formula	space group	functional	highest zone-centre vibration of the computed cell [cm⁻¹]
LaScOTe2	P4/nmm	GGA-PBEsol	497.6